Simulation summary

HSE06 gives the (100) surface of Zn<sub>3</sub>HgBe<sub>2</sub>S<sub>6</sub> [C2] (11.1 Å slab) a calculated band gap of 3.32 eV. DD-RSH-CAM+SOC gives RbCs<sub>3</sub>Br<sub>4</sub>F<sub>4</sub> [Amm2] a calculated band gap of 5.98 eV.